Simulation summary

formula, symmetry, theory, remark, "energy of mixing ΔE_mix (reference states: MgLaZnIn and MgLaCdIn, both in space group F4̄3m) [meV atom⁻¹]"
CdIn₂La₂Mg₂Zn, P4̄m2, rev-vdW-DF2, doubtful: it includes the strain energy of another functional's geometry, -1.446
Mg4La4Zn3CdIn4, P-43m, r2SCAN+D3(BJ)+SOC, -, 0.484